HfTiLi2 [P4mm] | PBEsol (remark: without LO-TO splitting) | highest phonon wavenumber at q = 0 (without LO–TO splitting) 348 cm-1
ScInC [R-3m] | SevenNet-0 (machine-learned potential) (remark: doubtful: it relaxed to a cell whose proportions differ from the given one's by over 8%; without LO-TO splitting) | highest phonon wavenumber at q = 0 (without LO–TO splitting) 508 cm-1